Computed values

[r²SCAN+D3(BJ)] ordered Ga₀.₅Al₀.₅Se₀.₈₇₅S₀.₁₂₅ in P3m1, neutral vacant Se site (VSe) (site 7 of 7), 48-atom supercell: mean outward relaxation of the nearest neighbours around the defect = -0.348 Å, maximum host-atom displacement = 0.351 Å
[r2SCAN meta-GGA] N3 Nb2 Zr1 in P6̄m2, neutral vacant N site (VN) (site 1 of 3), 48-atom supercell: mean outward relaxation of the nearest neighbours around the defect = 0.007 Å, maximum host-atom displacement = 0.037 Å
[r2SCAN meta-GGA] ordered Sn₀.₂₅Ge₀.₇₅Te in R3m, neutral Ge-on-Sn antisite defect (GeSn), 32-atom supercell: mean outward relaxation of the nearest neighbours around the defect = -0.069 Å, maximum host-atom displacement = 0.097 Å
[HSE06 hybrid DFT] YGe2TaO8 in I-4, neutral Ge vacancy (site 2 of 2), 24-atom cell: mean outward relaxation of the nearest neighbours around the defect = 0.174 Å, maximum host-atom displacement = 0.205 Å